TaNbP2 [Cm] by r2SCAN → density of states within about 0.4 eV of the Fermi level 0.198 states/eV per atom
GeCo [Pm-3m], spins alternating (111) planes by LDA (remark: doubtful) → density of states within about 0.4 eV of the Fermi level 1.057 states/eV per atom